Ni<sub>7</sub>Ga (Fm-3m, No. 225); DFT (r2SCAN); formation energy: -0.12 eV/atom